DFT results

Task: estimate the PBEsol result for In2 P1 Sb1 in P3m1, #156 (ε<sub>biax</sub> = -3.6% in the (10-10) plane).
Answer: c-axis length 6.940 Å, density 5.599 g/cm^3, average nearest-neighbor distance ⟨d<sub>NN</sub>⟩ 2.576 Å, shortest bond length from In to its first coordination sphere 2.507 Å, longest In bond length in the first coordination shell 2.757 Å and out-of-plane strain ε<sub>⊥</sub> for the (10-10) orientation 3.182 %

Q: What does PBEsol give for Fe3PdN in Pm-3m?
A: The magnetic moment per atom is 1.61 μB/atom.

Task: estimate the PW91 result for a sheet of Bi2Te2S (+3.6% uniaxial strain along a shortest lattice vector).
Answer: electron effective mass m* 0.09 mₑ

Task: estimate the MACE-MPA-0+D3(BJ) (machine-learned potential) result for wurtzite gallium(III) antimonide (-1% uniaxial deformation along [0001]).
Answer: elastic strain energy 0.941 meV atom⁻¹ and uniaxial stress σ (positive in tension) -1.068 GPa